{"compound": "Sn at the (21-31) twin boundary in hcp Ru", "system": "substituting for Ru 1.6 Å from the boundary plane, one solute atom per 0.93 nm²", "method": "r2SCAN", "remark": "this method missed its lab check", "segregation energy from substitutional solution in bulk ruthenium (negative when the solute is bound) [eV]": -0.78}